Computed values

According to mBJ, ZrI4 (space group P-43m) (+1% biaxial strain in the (001) plane) (remark: doubtful) has an orientationally averaged effective hole mass (harmonic average) of 1.728 m0.
At the PBEsol+U level, Pb2SnTiO6 (lead tin titanium oxide) (space group Fm-3m, cubic) (biaxially strained by -0.75% in the (001) plane) shows an orientationally averaged effective hole mass (harmonic average) of 0.505 m0, a strain energy of 1.453 meV atom⁻¹ and an average of the two in-plane principal stresses (tension taken as positive) of -2.520 GPa.
At the GGA-PBEsol level, LiC (space group Immm) shows an orientationally averaged effective hole mass (harmonic average) of 1.808 m0.
At the SCAN level, hafnium silicate (space group Cmmm, orthorhombic) ([010]–[100] shear strain: +1.5%) shows an orientationally averaged effective hole mass (harmonic average) of 1.677 m0, a strain energy of 0.550 meV atom⁻¹ and a stress in shear of 1.166 GPa.
According to rVV10, Al4 S2 Se1 Te1 (space group P3m1, trigonal) has an orientationally averaged effective hole mass (harmonic average) of 0.315 m0, a G_Hill of 17.84 GPa, a Hill Young's modulus EH of 45.06 GPa, a C11 of 90.88 GPa and a C12 of 25.71 GPa.
At the PBEsol+U level, BST50 (space group R3m, rhombohedral) ((0001) biaxial strain, ε∥ = +2%, ε⊥ = 0) shows an orientationally averaged effective hole mass (harmonic average) of 1.271 m0.
At the GGA-PBEsol level, Ba2ZnN2 (barium zinc nitride) (space group I4/mmm, tetragonal) (biaxially strained by -2% in the (100) plane) (remark: doubtful: the gap is so narrow that the bands may be inverted) shows an orientationally averaged effective hole mass (harmonic average) of 0.684 m0.
According to DFT-LDA, antifluorite potassium selenide (biaxially strained by +1.5% in the (001) plane) (remark: doubtful) has an orientationally averaged effective hole mass (harmonic average) of 2.697 m0.
According to WC, cubic perovskite cesium lead triiodide has an orientationally averaged effective hole mass (harmonic average) of 0.136 m0.
According to SCAN, CsNaCl2 (cesium sodium chloride) (space group Cmcm, orthorhombic) has an orientationally averaged effective hole mass (harmonic average) of 1.510 m0.
According to r2SCAN meta-GGA, clinopyroxene MgGeO3 (space group C2/c) (+2.4% uniaxial strain along [001]) has an orientationally averaged effective hole mass (harmonic average) of 2.041 m0.
At the GGA-PBE level, V3O2F4 (space group Pmn21) (remark: doubtful: the gap is so narrow that the bands may be inverted) shows an orientationally averaged effective hole mass (harmonic average) of 3.939 m0.
At the r2SCAN meta-GGA level, Mg1 O4 Si1 Zn1 (space group Imma, orthorhombic) shows an orientationally averaged effective hole mass (harmonic average) of 1.137 m0.
At the GGA-PBE level, Na2CuF4 (space group P21/c) (+1% uniaxial strain along [010]) (remark: doubtful) shows an orientationally averaged effective hole mass (harmonic average) of 8.248 m0.
According to RPBE, Li6NAs (space group P-6m2) has an orientationally averaged effective hole mass (harmonic average) of 0.433 m0.
According to DFT-LDA, Cd5 Se2 Te3 (space group I-4m2, tetragonal) has an orientationally averaged effective hole mass (harmonic average) of 0.106 m0.